1. ZrPtSe2Te2, sheet, +3% biaxial strain in its plane: revTPSS calculated band gap E<sub>g</sub> 0.55 eV